Simulation summary

r2SCAN+rVV10 predicts that Mo2CCl2 [P-3m1] has a volume of 16 Å³ per atom. r2SCAN gives PrHg3Te [Cmcm] a volume of 28 Å³ per atom.